DFT results

GGA-PBEsol gives KRbGa2F6 in P1 a direction-averaged optical dielectric constant of 2.231 and a static refractive index n(0) averaged over directions of 1.494. GGA-PBEsol predicts that ordered In₀.₄Ga₀.₄Al₀.₂P in Imm2, orthorhombic has a direction-averaged optical dielectric constant of 10.37 and a static refractive index n(0) averaged over directions of 3.220.